Relaxed structures from a DFT study of the reaction O-H* + SnMe(NMe2)3 → O-SnMe(NMe2)2* + HNMe2 (first ligand exchange) on hydroxylated bixbyite In2O3(111), with 3.4 bridging OH per nm²

They can include metastable forms and reference structures, such as a clean host or a free molecule. Learned potentials proposed many of the starting structures, and made any amorphous part.

A slab (C7H33In48N3O78Sn), relaxed in r2SCAN+rVV10 with the first 49 atoms held:
170
Lattice="14.3236 0 0 -7.1618 12.4046 0 0 0 30" pbc="T T F"
H 4.276 0.312 6.001
H 11.913 3.546 6
H 5.291 8.563 6
H 0.086 6.326 6.257
H -1.729 9.163 6.256
H 1.632 9.319 6.257
O 4.125 0.157 6.938
O 12.12 3.493 6.937
O 5.232 8.755 6.94
O -0.043 6.332 7.211
O 1.694 9.202 7.21
O -1.659 9.272 7.21
O 3.449 5.996 7.622
O -3.697 6.417 7.621
O 0.241 12.394 7.621
O 8.838 3.029 7.812
O 5.363 3.233 7.812
O 7.277 6.14 7.812
O 10.528 0.131 7.859
O 2.008 3.218 7.858
O 8.942 9.053 7.859
In -1.904 5.331 8.169
In 3.492 8.091 8.17
In -1.595 11.385 8.169
In 3.666 1.933 8.328
In 7.031 1.986 8.265
In 10.812 2.209 8.328
In 9.084 5.096 8.264
In 5.364 5.319 8.264
In 7 8.26 8.328
In -0.003 8.269 8.389
In 1.7 5.216 8.525
In -3.497 8.32 8.525
In 1.79 11.269 8.525
In 0.347 2.245 8.673
In -5.394 10.978 8.673
In 5.04 11.583 8.672
O 1.87 0.644 8.817
O 12.826 1.298 8.816
O 6.782 10.46 8.818
O -0.257 4.351 9.133
O 3.517 10.007 9.134
O -3.268 10.448 9.133
O 5.279 0.783 9.196
O 11.002 4.181 9.196
O 5.197 7.437 9.195
O -1.653 7.294 9.305
O 1.667 7.327 9.305
O -0.021 10.185 9.306
O 7.334 2.239 10.334
O 5.457 4.939 10.329
O 8.729 5.184 10.343
O 10.543 1.836 10.544
O 3.473 2.358 10.525
O 7.453 8.199 10.519
O 1.944 4.901 10.692
O -3.911 8.271 10.688
O 1.957 11.646 10.708
O 0.301 2.034 10.838
O -5.553 11.145 10.829
O 5.251 11.639 10.848
In 12.547 1.35 11.143
In 2.048 0.872 11.166
In 5.383 1.321 11.179
In 10.501 4.034 11.209
In 5.577 7.075 11.208
In 6.89 10.179 11.152
In 0.004 4.153 11.305
In -3.587 10.335 11.301
In 3.554 10.306 11.336
In 7.168 4.113 11.37
In 8.778 1.177 11.529
In 3.816 4.238 11.462
In 1.793 6.947 11.473
In 8.907 6.975 11.464
In -2.06 7.388 11.451
In 0.276 10.466 11.455
O -0.29 6.264 11.776
O 1.862 9.019 11.831
O -1.612 9.529 11.753
O -1.925 3.406 11.928
O 6.856 0.082 12.049
O 5.202 9.041 11.955
O -3.269 12.394 11.951
O 10.843 5.92 12.134
O 3.781 6.434 12.134
O 5.603 3.042 12.39
O 8.899 3.25 12.405
O 7.002 6.011 12.377
O 7.285 10.433 13.248
O 1.62 0.975 13.307
O 12.674 0.987 13.252
O 0.276 3.964 13.478
O 3.326 4.093 13.465
O 9.029 7.45 13.473
O -3.88 10.176 13.464
O 3.516 10.633 13.479
O 9.075 0.733 13.66
O 1.515 6.975 13.812
O -1.851 7.624 13.81
O 0.309 10.321 13.754
In -0.335 6.035 13.947
In -1.794 9.695 13.923
In -1.679 3.051 14.092
In 2.036 9.117 14.117
In 5.383 9.476 14.108
In -3.746 12.343 14.104
In 7.1 0.093 14.152
In 7.14 12.356 14.198
In 3.522 6.09 14.32
In 10.664 6.328 14.328
In 10.983 0.117 14.446
In 7.294 6.279 14.447
In 8.757 9.277 14.446
In 1.88 2.941 14.46
In 8.973 2.918 14.485
In 5.192 3.195 14.453
O -1.993 5.05 14.778
O 3.832 8.174 14.836
O -1.871 11.628 14.784
O 7.011 2.126 14.907
O 8.962 5.017 14.898
O 5.472 5.248 14.914
O 3.655 1.845 15.036
O 10.909 2.231 15.031
O 6.922 8.285 15.057
O 5.55 11.402 15.215
O 0.018 1.959 15.383
O -5.451 11.39 15.39
O 2.202 4.758 15.726
O -4.089 8.116 15.7
H -0.662 9.504 16.239
H -0.135 1.977 16.333
H 0.233 7.345 16.293
H -5.385 11.517 16.342
O 2.84 11.585 16.273
N 1.403 9.095 16.412
H 0.351 10.936 16.454
H 2.485 4.631 16.637
H 1.95 7.055 16.611
H -4.256 7.951 16.632
H 5.32 11.042 16.609
C 0.225 9.897 16.75
H 5.046 7.49 16.795
C 1.118 7.717 16.83
H 2.324 12.243 16.751
H 6.413 9.091 17.222
H 3.95 6.237 17.369
Sn 3.082 9.847 17.589
N 5.139 10.715 17.636
C 4.574 7.092 17.691
H -0.005 9.862 17.822
H 0.88 7.656 17.9
C 6.259 9.836 18.005
H 11.498 0.193 18.14
H 7.171 10.44 18.09
H 13.254 0.053 18.331
H 5.357 6.672 18.341
N 3.813 8.092 18.402
C 5.139 11.933 18.459
H 6.065 9.336 18.953
H 1.901 11.814 19.097
H 2.463 6.665 19.235
C 2.18 10.783 19.311
C 3.117 7.507 19.524
H 5.018 11.693 19.517
H 1.286 10.245 19.622
H 2.502 8.241 20.049
H 2.888 10.775 20.139
H 3.839 7.107 20.253

A slab (C7H33In48N3O78Sn), relaxed in r2SCAN+rVV10 with the first 49 atoms held:
170
Lattice="14.3236 0 0 -7.1618 12.4046 0 0 0 30" pbc="T T F"
H 4.276 0.312 6.001
H 11.913 3.546 6
H 5.291 8.563 6
H 0.086 6.326 6.257
H -1.729 9.163 6.256
H 1.632 9.319 6.257
O 4.125 0.157 6.938
O 12.12 3.493 6.937
O 5.232 8.755 6.94
O -0.043 6.332 7.211
O 1.694 9.202 7.21
O -1.659 9.272 7.21
O 3.449 5.996 7.622
O -3.697 6.417 7.621
O 0.241 12.394 7.621
O 8.838 3.029 7.812
O 5.363 3.233 7.812
O 7.277 6.14 7.812
O 10.528 0.131 7.859
O 2.008 3.218 7.858
O 8.942 9.053 7.859
In -1.904 5.331 8.169
In 3.492 8.091 8.17
In -1.595 11.385 8.169
In 3.666 1.933 8.328
In 7.031 1.986 8.265
In 10.812 2.209 8.328
In 9.084 5.096 8.264
In 5.364 5.319 8.264
In 7 8.26 8.328
In -0.003 8.269 8.389
In 1.7 5.216 8.525
In -3.497 8.32 8.525
In 1.79 11.269 8.525
In 0.347 2.245 8.673
In -5.394 10.978 8.673
In 5.04 11.583 8.672
O 1.87 0.644 8.817
O 12.826 1.298 8.816
O 6.782 10.46 8.818
O -0.257 4.351 9.133
O 3.517 10.007 9.134
O -3.268 10.448 9.133
O 5.279 0.783 9.196
O 11.002 4.181 9.196
O 5.197 7.437 9.195
O -1.653 7.294 9.305
O 1.667 7.327 9.305
O -0.021 10.185 9.306
O 7.322 2.248 10.327
O 5.456 4.939 10.326
O 8.726 5.201 10.335
O 10.551 1.84 10.536
O 3.473 2.351 10.524
O 7.455 8.211 10.52
O 1.937 4.896 10.691
O -3.904 8.278 10.69
O 1.961 11.643 10.699
O 0.298 2.028 10.843
O -5.556 11.142 10.84
O 5.249 11.643 10.85
In 2.049 0.871 11.172
In 5.389 1.31 11.185
In 12.548 1.345 11.15
In 10.506 4.044 11.206
In 5.571 7.074 11.205
In 6.887 10.187 11.159
In 0.005 4.149 11.31
In -3.58 10.336 11.307
In 3.555 10.303 11.334
In 7.164 4.129 11.365
In 8.766 1.189 11.48
In 3.813 4.231 11.453
In 1.789 6.951 11.475
In 8.907 6.984 11.46
In -2.056 7.392 11.454
In 0.285 10.464 11.461
O -0.287 6.259 11.781
O 1.874 9.021 11.84
O -1.605 9.533 11.766
O -1.925 3.392 11.937
O 5.206 9.043 11.94
O -3.271 12.392 11.953
O 6.852 0.063 12.06
O 10.849 5.923 12.132
O 3.77 6.416 12.114
O 5.609 3.038 12.386
O 8.892 3.29 12.378
O 6.999 6.025 12.376
O 1.632 0.976 13.317
O 12.679 0.958 13.282
O 7.229 10.471 13.287
O 9.083 0.788 13.542
O 0.272 3.953 13.49
O 3.326 4.071 13.455
O 9.037 7.472 13.462
O -3.878 10.193 13.481
O 3.554 10.636 13.49
O 1.497 6.991 13.841
O -1.856 7.63 13.804
O 0.348 10.304 13.78
In -1.775 9.696 13.937
In -0.339 6.039 13.954
In -1.681 3.062 14.098
In 5.388 9.431 14.099
In -3.718 12.342 14.11
In 7.177 0.066 14.176
In 2.083 9.121 14.153
In 7.152 12.377 14.235
In 3.52 6.055 14.304
In -3.662 6.343 14.325
In 10.922 0.158 14.386
In 8.963 2.952 14.449
In 7.286 6.288 14.45
In 1.888 2.931 14.464
In 5.213 3.174 14.452
In 8.762 9.285 14.457
O 3.875 8.106 14.726
O -1.996 5.06 14.78
O -1.832 11.623 14.788
O 7.04 2.11 14.905
O 8.96 5.039 14.891
O 5.48 5.224 14.9
O 3.67 1.836 15.041
O 10.893 2.263 14.997
O 6.94 8.293 15.045
O 5.478 11.401 15.298
O 0.015 1.936 15.401
O -5.479 11.402 15.406
O 2.206 4.749 15.71
O -4.087 8.123 15.701
H -0.41 8.612 16.042
O 2.428 11.961 16.049
H 5.118 11.165 16.245
H 1.401 7.07 16.335
H -0.184 10.352 16.346
H 9.337 0.404 16.436
H -0.134 1.941 16.353
H -5.418 11.515 16.36
N 1.573 9.167 16.541
H 2.448 4.669 16.638
H -4.258 7.956 16.632
C 0.114 9.353 16.667
H 2.974 7.632 16.902
C 1.901 7.793 16.986
H 4.984 8.738 17.29
H 6.405 9.73 17.57
H -0.246 9.197 17.691
N 4.586 10.772 17.66
C 5.371 9.558 17.898
Sn 2.491 10.613 17.855
H 1.599 7.605 18.016
H 6.188 12.088 17.992
H 11.75 0.432 18.071
H 0.421 12.393 18.094
C 5.154 11.939 18.336
H 9.069 0.754 18.678
C 1.322 12.238 18.69
H 5.39 9.238 18.945
H 0.59 8.526 19.422
H 5.183 11.857 19.429
N 2.522 9.375 19.591
H 1.041 12.016 19.717
C 1.222 9.042 20.145
H 4.318 10.205 20.327
H 0.653 9.914 20.518
C 3.302 9.987 20.653
H 1.345 8.365 21.002
H 2.866 10.925 21.052
H 3.378 9.297 21.505

A slab (C7H33In48N3O78Sn), relaxed in r2SCAN+rVV10 with the first 49 atoms held:
170
Lattice="14.3236 0 0 -7.1618 12.4046 0 0 0 30" pbc="T T F"
H 4.276 0.312 6.001
H 11.913 3.546 6
H 5.291 8.563 6
H 0.086 6.326 6.257
H -1.729 9.163 6.256
H 1.632 9.319 6.257
O 4.125 0.157 6.938
O 12.12 3.493 6.937
O 5.232 8.755 6.94
O -0.043 6.332 7.211
O 1.694 9.202 7.21
O -1.659 9.272 7.21
O 3.449 5.996 7.622
O -3.697 6.417 7.621
O 0.241 12.394 7.621
O 8.838 3.029 7.812
O 5.363 3.233 7.812
O 7.277 6.14 7.812
O 10.528 0.131 7.859
O 2.008 3.218 7.858
O 8.942 9.053 7.859
In -1.904 5.331 8.169
In 3.492 8.091 8.17
In -1.595 11.385 8.169
In 3.666 1.933 8.328
In 7.031 1.986 8.265
In 10.812 2.209 8.328
In 9.084 5.096 8.264
In 5.364 5.319 8.264
In 7 8.26 8.328
In -0.003 8.269 8.389
In 1.7 5.216 8.525
In -3.497 8.32 8.525
In 1.79 11.269 8.525
In 0.347 2.245 8.673
In -5.394 10.978 8.673
In 5.04 11.583 8.672
O 1.87 0.644 8.817
O 12.826 1.298 8.816
O 6.782 10.46 8.818
O -0.257 4.351 9.133
O 3.517 10.007 9.134
O -3.268 10.448 9.133
O 5.279 0.783 9.196
O 11.002 4.181 9.196
O 5.197 7.437 9.195
O -1.653 7.294 9.305
O 1.667 7.327 9.305
O -0.021 10.185 9.306
O 7.337 2.196 10.35
O 5.453 4.944 10.323
O 8.72 5.178 10.338
O 3.478 2.342 10.518
O 7.449 8.2 10.523
O 10.535 1.828 10.564
O 1.945 4.887 10.681
O -3.906 8.266 10.687
O 1.95 11.656 10.711
O 0.302 2.036 10.835
O -5.556 11.142 10.824
O 5.257 11.65 10.848
In 12.549 1.363 11.138
In 2.051 0.871 11.16
In 5.424 1.27 11.209
In 10.496 4.027 11.206
In 5.568 7.078 11.213
In 6.892 10.179 11.159
In 0.007 4.15 11.303
In -3.59 10.328 11.303
In 3.568 10.334 11.314
In 7.157 4.102 11.354
In 3.818 4.214 11.447
In 1.783 6.927 11.441
In 8.901 6.969 11.461
In -2.062 7.387 11.453
In 0.256 10.51 11.455
In 8.768 1.164 11.598
O -0.288 6.263 11.768
O 1.842 9.032 11.763
O -1.591 9.541 11.771
O -1.921 3.418 11.92
O -3.27 12.383 11.93
O 5.188 9.051 11.961
O 10.835 5.913 12.131
O 3.76 6.434 12.119
O 6.889 0.054 12.204
O 5.583 3.039 12.359
O 8.886 3.257 12.392
O 6.992 6.004 12.371
O 7.282 10.442 13.247
O 1.619 0.969 13.307
O 12.715 1.014 13.252
O -3.895 10.164 13.445
O 0.284 3.977 13.478
O 3.316 4.08 13.45
O 9.02 7.453 13.465
O 3.511 10.667 13.472
O 9.114 0.736 13.716
O 1.502 6.977 13.799
O -1.869 7.623 13.779
In -0.341 6.053 13.947
In 2.1 9.064 13.914
In -1.8 9.686 13.938
O 0.356 10.202 13.977
In -1.658 3.096 14.084
In 5.393 9.494 14.132
In -3.749 12.344 14.08
In 7.144 12.345 14.236
In 3.508 6.066 14.31
In 10.656 6.338 14.322
In 7.208 0.02 14.442
In 11.058 0.185 14.398
In 5.195 3.192 14.425
In 7.275 6.291 14.443
In 8.753 9.278 14.439
In 1.881 2.934 14.463
In 8.96 2.966 14.465
O -1.899 11.618 14.71
O -1.983 5.084 14.792
O 3.805 8.157 14.765
O 7.017 2.186 14.859
O 8.952 5.052 14.909
O 5.455 5.252 14.9
O 3.66 1.845 15.04
O 10.915 2.342 14.978
O 6.919 8.292 15.051
O 5.528 11.386 15.232
O 0.03 1.963 15.39
O -5.449 11.387 15.392
O 2.191 4.798 15.702
O -4.074 8.135 15.688
H -0.117 1.972 16.342
H -5.402 11.507 16.346
O 10.364 0.136 16.529
H 10.024 1.039 16.576
H 2.431 4.729 16.63
H -4.253 7.963 16.617
H 2.524 8.51 16.584
H 0.786 8.944 16.562
H 4.897 10.827 16.714
H -0.782 10.217 16.755
N 0.356 12.012 16.803
H 4.533 8.511 17.015
C 1.716 9.005 17.123
H -1.709 11.66 17.122
H 6.436 1.385 17.202
H 8.173 1.587 17.261
C -0.751 11.164 17.289
C 7.364 0.896 17.506
Sn 2.22 11.059 17.521
N 4.515 10.525 17.644
H 5.95 8.997 17.943
C 4.865 9.112 17.861
H 1.579 8.509 18.086
H 12.172 0.018 18.384
H -0.646 10.959 18.366
H 7.348 0.747 18.593
H 6.277 11.193 18.598
C 5.197 11.378 18.627
H 4.401 8.752 18.782
H 10.201 1.037 19.189
N 2.162 11.554 19.488
H 4.822 11.168 19.629
C 9.682 0.466 19.961
H 1.11 9.827 20.063
H 8.804 1.055 20.272
C 1.364 10.82 20.441
H 0.42 11.333 20.691
H 10.353 0.404 20.832
H 1.913 10.68 21.385

A slab (C7H33In48N3O78Sn), relaxed in r2SCAN+rVV10 with the first 49 atoms held:
170
Lattice="14.3236 0 0 -7.1618 12.4046 0 0 0 30" pbc="T T F"
H 4.276 0.312 6.001
H 11.913 3.546 6
H 5.291 8.563 6
H 0.086 6.326 6.257
H -1.729 9.163 6.256
H 1.632 9.319 6.257
O 4.125 0.157 6.938
O 12.12 3.493 6.937
O 5.232 8.755 6.94
O -0.043 6.332 7.211
O 1.694 9.202 7.21
O -1.659 9.272 7.21
O 3.449 5.996 7.622
O -3.696 6.416 7.621
O 0.241 12.394 7.621
O 8.838 3.029 7.812
O 5.363 3.233 7.812
O 7.277 6.14 7.812
O 10.528 0.13 7.859
O 2.008 3.218 7.858
O 8.942 9.052 7.859
In -1.904 5.331 8.169
In 3.492 8.091 8.17
In -1.595 11.385 8.169
In 3.666 1.933 8.328
In 7.031 1.986 8.265
In 10.812 2.209 8.328
In 9.084 5.096 8.264
In 5.364 5.319 8.264
In 7 8.26 8.328
In -0.003 8.269 8.389
In 1.7 5.216 8.525
In -3.497 8.32 8.525
In 1.79 11.269 8.525
In 0.347 2.245 8.673
In -5.394 10.978 8.673
In 5.04 11.583 8.672
O 1.87 0.644 8.817
O 12.826 1.298 8.816
O 6.782 10.46 8.818
O -0.257 4.351 9.133
O 3.517 10.007 9.134
O -3.268 10.448 9.133
O 5.279 0.783 9.196
O 11.002 4.181 9.196
O 5.198 7.437 9.195
O -1.653 7.294 9.305
O 1.667 7.327 9.305
O -0.021 10.185 9.306
O 7.314 2.242 10.331
O 5.445 4.943 10.329
O 8.717 5.209 10.329
O 10.549 1.846 10.526
O 3.482 2.341 10.526
O 7.445 8.21 10.52
O 1.941 4.882 10.691
O -3.906 8.28 10.69
O 1.959 11.647 10.69
O 0.291 2.024 10.844
O -5.556 11.138 10.845
O 5.259 11.646 10.844
In 2.057 0.872 11.169
In 5.415 1.277 11.21
In 12.536 1.348 11.165
In 10.501 4.051 11.207
In 5.556 7.07 11.206
In 6.883 10.179 11.154
In 0 4.139 11.313
In -3.575 10.334 11.312
In 3.573 10.336 11.312
In 7.158 4.131 11.367
In 8.763 1.198 11.471
In 3.817 4.212 11.466
In 1.784 6.925 11.454
In 8.9 6.988 11.459
In -2.059 7.395 11.455
In 0.272 10.489 11.453
O -0.293 6.256 11.776
O 1.888 9.023 11.774
O -1.594 9.528 11.771
O -1.934 3.395 11.945
O 5.183 9.032 11.946
O -3.265 12.382 11.959
O 6.879 0.047 12.139
O 10.836 5.937 12.134
O 3.759 6.418 12.137
O 5.601 3.035 12.382
O 8.887 3.332 12.382
O 6.986 6.03 12.376
O 1.649 0.992 13.303
O 12.652 0.951 13.297
O 7.185 10.456 13.274
O 9.142 0.846 13.474
O 0.27 3.955 13.489
O 3.333 4.063 13.471
O 9.003 7.488 13.463
O -3.855 10.176 13.482
O 3.592 10.661 13.485
O 1.491 6.979 13.815
O -1.867 7.628 13.816
O 0.377 10.209 13.817
In -1.752 9.696 13.948
In -0.352 6.033 13.955
In 2.116 9.083 13.952
In -1.689 3.051 14.109
In 5.366 9.436 14.11
In -3.696 12.329 14.127
In 7.161 12.385 14.194
In 7.338 0.004 14.332
In 3.5 6.05 14.327
In 10.648 6.352 14.323
In 7.279 6.29 14.443
In 8.753 9.313 14.445
In 10.858 0.17 14.47
In 1.889 2.926 14.463
In 8.97 2.952 14.454
In 5.231 3.155 14.455
O -2.011 5.054 14.772
O 3.796 8.142 14.783
O -1.785 11.617 14.786
O 7.057 2.119 14.905
O 8.955 5.053 14.903
O 5.47 5.232 14.905
O 3.669 1.829 15.07
O 10.897 2.266 15.053
O 6.912 8.306 15.082
O -5.506 11.394 15.332
O 5.49 11.456 15.348
O 0.022 1.949 15.39
O 2.181 4.779 15.709
O -4.137 8.101 15.734
O 1.945 11.898 15.725
H -0.112 1.937 16.344
H 5.65 11.307 16.325
H -5.535 11.452 16.337
H 2.401 4.723 16.643
H -4.46 7.807 16.592
H 1.874 12.172 16.644
H 3.861 10.109 17.165
H 7.591 8.135 17.269
H 5.17 8.939 17.298
H -3.389 11.572 17.399
H 2.298 1.08 17.539
C 4.686 9.776 17.807
H -3.991 9.96 17.762
H 11.39 0.035 17.875
N 5.632 10.882 18.004
N -5.404 11.51 18.007
C -4.03 11.003 18.083
C 1.71 0.538 18.292
H 0.679 0.898 18.254
C 7.787 8.265 18.338
H 8.808 7.986 18.596
C 4.963 12.042 18.587
H 4.247 9.417 18.749
H 12.84 0.431 18.811
Sn 7.443 10.318 18.819
H 7.095 7.647 18.909
H -3.597 11.084 19.09
H 2.114 0.794 19.281
H 4.429 11.807 19.518
N 7.298 10.922 20.764
H 5.33 10.209 20.947
H -5.016 11.508 20.921
C -5.807 11.075 21.535
C 6.231 10.337 21.552
H 6.49 9.355 21.982
H -5.43 10.127 21.955
H 5.972 10.998 22.39
H -5.978 11.756 22.379

A slab (C5H26In48N2O78Sn), relaxed in r2SCAN+rVV10 with the first 49 atoms held:
160
Lattice="14.3236 0 0 -7.1618 12.4046 0 0 0 30" pbc="T T F"
H 4.276 0.312 6.001
H 11.913 3.546 6
H 5.291 8.563 6
H 0.086 6.326 6.257
H -1.729 9.163 6.256
H 1.632 9.319 6.257
O 4.125 0.157 6.938
O 12.12 3.493 6.937
O 5.232 8.755 6.94
O -0.043 6.332 7.211
O 1.694 9.202 7.21
O -1.659 9.272 7.21
O 3.449 5.996 7.622
O -3.697 6.417 7.621
O 0.241 12.394 7.621
O 8.838 3.029 7.812
O 5.363 3.233 7.812
O 7.277 6.14 7.812
O 10.528 0.131 7.859
O 2.008 3.218 7.858
O 8.942 9.053 7.859
In -1.904 5.331 8.169
In 3.492 8.091 8.17
In -1.595 11.385 8.169
In 3.666 1.933 8.328
In 7.031 1.986 8.265
In 10.812 2.209 8.328
In 9.084 5.096 8.264
In 5.364 5.319 8.264
In 7 8.26 8.328
In -0.003 8.269 8.389
In 1.7 5.216 8.525
In -3.497 8.32 8.525
In 1.79 11.269 8.525
In 0.347 2.245 8.673
In -5.394 10.978 8.673
In 5.04 11.583 8.672
O 1.87 0.644 8.817
O 12.826 1.298 8.816
O 6.782 10.46 8.818
O -0.257 4.351 9.133
O 3.517 10.007 9.134
O -3.268 10.448 9.133
O 5.279 0.783 9.196
O 11.002 4.181 9.196
O 5.197 7.437 9.195
O -1.653 7.294 9.305
O 1.667 7.327 9.305
O -0.021 10.185 9.306
O 7.271 2.263 10.347
O 5.419 4.937 10.347
O 8.715 5.198 10.323
O 10.533 1.847 10.515
O 7.463 8.231 10.51
O 3.476 2.361 10.569
O 1.948 4.87 10.728
O -3.898 8.275 10.678
O 1.948 11.641 10.686
O 0.286 2.02 10.846
O -5.555 11.131 10.839
O 5.255 11.637 10.829
In 2.047 0.859 11.144
In 5.396 1.32 11.224
In 12.516 1.342 11.167
In 10.499 4.044 11.209
In 5.602 7.082 11.181
In 6.884 10.194 11.162
In -0.013 4.13 11.321
In -3.571 10.324 11.294
In 3.572 10.332 11.309
In 7.134 4.143 11.39
In 1.775 6.928 11.435
In 8.919 6.985 11.441
In -2.052 7.389 11.45
In 8.741 1.201 11.452
In 0.26 10.493 11.453
In 3.811 4.217 11.573
O -0.273 6.259 11.785
O 1.886 9.006 11.786
O -1.602 9.519 11.767
O -3.271 12.375 11.921
O -1.935 3.384 11.967
O 5.201 9.03 11.955
O 6.846 0.053 12.12
O 10.849 5.931 12.122
O 3.773 6.445 12.076
O 7.04 6.067 12.339
O 8.869 3.331 12.368
O 5.529 3.089 12.471
O 12.568 0.894 13.257
O 1.633 0.952 13.287
O 7.19 10.519 13.292
O 9.11 0.825 13.438
O 9.061 7.52 13.445
O 0.28 3.95 13.502
O -3.865 10.177 13.463
O 3.587 10.669 13.453
O 3.293 4.208 13.708
O -1.841 7.61 13.796
O 0.359 10.204 13.777
In -0.338 6.027 13.95
O 1.538 6.954 13.914
In 2.104 9.127 13.968
In -1.757 9.665 13.953
In 5.386 9.477 14.111
In -3.671 12.275 14.057
In 14.257 0.016 14.223
In -1.715 3.021 14.165
In 3.681 6.246 14.191
In 7.318 0.008 14.308
In 1.867 2.822 14.349
In -3.646 6.348 14.324
In 10.813 0.177 14.445
In 8.957 2.961 14.438
In 7.375 6.371 14.407
In 8.764 9.33 14.462
In 5.281 3.257 14.631
O 5.553 5.406 14.744
O -1.995 5.053 14.767
O 3.804 8.237 14.809
O -1.778 11.577 14.782
O 7.08 2.113 14.883
O 8.983 5.069 14.879
O 3.753 1.73 14.976
O 10.835 2.261 15.032
O 6.941 8.356 15.037
O -0.41 1.766 15.398
O -5.492 11.418 15.374
O 5.406 11.396 15.377
O -4.082 8.147 15.676
O 1.915 11.845 15.665
H 0.217 2.135 16.071
H 5.499 11.343 16.334
H -5.391 11.518 16.327
O 1.694 2.909 16.401
H -4.142 8.042 16.629
H 1.871 11.989 16.614
H -2.912 11.946 16.827
N 4.909 3.438 16.93
H 3.541 5.05 16.974
Sn 3.274 2.088 17.239
H 5.245 5.515 17.166
H 6.425 2.024 17.341
C 4.498 4.763 17.423
H 6.944 3.704 17.455
C 3.845 0.063 17.693
C 6.115 3.018 17.663
H -4.162 11.937 18.135
H 4.625 0.116 18.454
H 1.175 3.924 18.483
H 4.354 4.742 18.51
H 5.938 3.021 18.746
N 2.695 2.66 19.15
C 1.771 3.744 19.377
H 2.28 4.688 19.65
H 4.189 1.559 20.135
H 1.09 3.506 20.209
C 3.499 2.387 20.313
H 4.101 3.257 20.634
H 2.871 2.109 21.175

A slab (C5H26In48N2O78Sn), relaxed in r2SCAN+rVV10 with the first 49 atoms held:
160
Lattice="14.3236 0 0 -7.1618 12.4046 0 0 0 30" pbc="T T F"
H 4.276 0.312 6.001
H 11.913 3.546 6
H 5.291 8.563 6
H 0.086 6.326 6.257
H -1.729 9.163 6.256
H 1.632 9.319 6.257
O 4.125 0.157 6.938
O 12.12 3.493 6.937
O 5.232 8.755 6.94
O -0.043 6.332 7.211
O 1.694 9.202 7.21
O -1.659 9.272 7.21
O 3.449 5.996 7.622
O -3.697 6.417 7.621
O 0.241 12.394 7.621
O 8.838 3.029 7.812
O 5.363 3.233 7.812
O 7.277 6.14 7.812
O 10.528 0.131 7.859
O 2.008 3.218 7.858
O 8.942 9.053 7.859
In -1.904 5.331 8.169
In 3.492 8.091 8.17
In -1.595 11.385 8.169
In 3.666 1.933 8.328
In 7.031 1.986 8.265
In 10.812 2.209 8.328
In 9.084 5.096 8.264
In 5.364 5.319 8.264
In 7 8.26 8.328
In -0.003 8.269 8.389
In 1.7 5.216 8.525
In -3.497 8.32 8.525
In 1.79 11.269 8.525
In 0.347 2.245 8.673
In -5.394 10.978 8.673
In 5.04 11.583 8.672
O 1.87 0.644 8.817
O 12.826 1.298 8.816
O 6.782 10.46 8.818
O -0.257 4.351 9.133
O 3.517 10.007 9.134
O -3.268 10.448 9.133
O 5.279 0.783 9.196
O 11.002 4.181 9.196
O 5.197 7.437 9.195
O -1.653 7.294 9.305
O 1.667 7.327 9.305
O -0.021 10.185 9.306
O 7.317 2.255 10.322
O 5.458 4.943 10.324
O 8.721 5.214 10.328
O 10.552 1.845 10.524
O 3.479 2.343 10.522
O 7.45 8.217 10.524
O 1.942 4.887 10.689
O -3.91 8.28 10.688
O 1.966 11.638 10.698
O 0.293 2.021 10.847
O -5.562 11.142 10.848
O 5.248 11.642 10.853
In 2.057 0.873 11.167
In 5.412 1.289 11.199
In 12.537 1.343 11.16
In 10.504 4.05 11.206
In 5.568 7.069 11.201
In 6.881 10.187 11.161
In 0.006 4.14 11.308
In -3.584 10.335 11.305
In 3.558 10.316 11.346
In 7.165 4.137 11.367
In 3.821 4.218 11.449
In -2.058 7.395 11.449
In 8.758 1.2 11.45
In 1.795 6.937 11.466
In 8.903 6.988 11.461
In 0.281 10.481 11.467
O -0.289 6.255 11.769
O 1.892 9.014 11.839
O -1.609 9.535 11.75
O -1.928 3.388 11.942
O 5.197 9.037 11.939
O -3.265 12.385 11.949
O 6.875 0.066 12.109
O 10.844 5.93 12.131
O 3.774 6.409 12.118
O 5.605 3.041 12.372
O 8.89 3.333 12.378
O 6.995 6.035 12.381
O 12.655 0.939 13.3
O 1.653 0.979 13.313
O 7.187 10.475 13.31
O 9.134 0.855 13.456
O 0.271 3.945 13.49
O 3.334 4.057 13.451
O 9.026 7.484 13.464
O -3.88 10.201 13.485
O 3.602 10.635 13.546
O 1.502 6.939 13.828
O -1.864 7.631 13.784
O 0.352 10.261 13.75
In -0.353 6.03 13.935
In -1.768 9.704 13.918
In -1.685 3.058 14.101
In 2.057 9.06 14.108
In 5.373 9.394 14.093
In -3.673 12.344 14.111
In -7.161 12.4 14.202
In 7.323 0.023 14.284
In 3.526 6.031 14.304
In 10.657 6.347 14.32
In 10.849 0.185 14.435
In 5.24 3.153 14.442
In 1.899 2.928 14.46
In 8.971 2.953 14.452
In 7.288 6.285 14.453
In 8.76 9.294 14.465
O 3.85 8.092 14.747
O -2 5.062 14.777
O -1.786 11.617 14.79
O 7.058 2.116 14.892
O 8.966 5.05 14.898
O 5.486 5.214 14.9
O 3.682 1.834 15.048
O 10.905 2.275 15.023
O 6.93 8.3 15.061
O 0.032 1.939 15.397
O -5.49 11.406 15.402
O 5.488 11.484 15.41
O 2.229 4.731 15.74
O -4.09 8.129 15.707
O 1.968 12.042 15.749
H -0.537 8.135 16
H -0.11 1.955 16.349
H -0.565 9.903 16.259
N 1.356 9.012 16.421
H 5.598 11.394 16.362
H -5.413 11.524 16.354
H 2.597 4.573 16.616
H 1.573 6.917 16.633
H -4.284 7.941 16.63
C -0.106 8.963 16.58
H 3.025 7.851 16.99
C 1.941 7.839 17.096
H 7.06 0.579 17.303
Sn 2.039 10.844 17.268
H 4.523 9.795 17.513
H -0.392 8.802 17.626
H -1.289 11.79 17.862
H 1.669 7.813 18.161
C 3.941 10.445 18.165
C -0.401 12.371 18.156
H 4.458 11.388 18.34
N 0.7 11.541 18.611
H 6.459 0.651 18.959
H 3.791 9.946 19.122
H -0.499 10.096 19.63
C 0.372 10.757 19.78
H 1.216 10.131 20.084
H 0.132 11.415 20.627
